First-principles data

crystal & symmetry & theory & remark & formation energy from the elements [eV per atom] \\
\hline
Al5InSb6 & P31m & RPBE & - & -0.17 \\
PbNbCSn & P3m1 & rev-vdW-DF2 & - & 0.29 \\
Cs5AuSb2 & R-3m & DFT-r2SCAN & doubtful: it includes the strain energy of another functional's geometry & -0.61 \\
BAl3N4 & P3m1 & PET-MAD-S 1.6 (machine-learned potential) & - & -1.33 \\
CoNi2Al & R3m & PET-OMat-S (machine-learned potential) & - & -0.11 \\
Ti3HfSi4 & Pmmm & DFT-PBEsol & - & -0.58 \\
WSbI & P-6m2 & SevenNet-l3i5 (machine-learned potential) & doubtful: it includes the strain energy of another functional's geometry & 0.37 \\
lanthanum gallate & Imma & DFT-PBE & - & -2.68 \\